Formula	Case	Theory	Remark	log₁₀ of the net reaction rate per surface site (s⁻¹) at 150 °C, side reactions ignored	log₁₀ of the net reaction rate per surface site (s⁻¹) at 250 °C, side reactions ignored	log₁₀ of the net reaction rate per surface site (s⁻¹) at 350 °C, side reactions ignored	log₁₀ of the net reaction rate per surface site (s⁻¹) at 450 °C, side reactions ignored
methylated amorphous SiO<sub>2</sub> with 2.8 Si-CH<sub>3</sub>/nm² and 1.4 OH/nm² (model of SiOCH)	reaction OH* + OctPO3H2 → C8H18O3P* + H2O (OctPO3H2 = octylphosphonic acid), 2.90 nm² cell, gas at 10 Pa	transition-state theory on HSE06-D3(BJ)//r2SCAN+rVV10	r2SCAN+rVV10 missed its lab check on sticking probabilities; one patch of a glass that a learned potential made; the slab may have a lower form	1.2	1.2	0.2	-0.5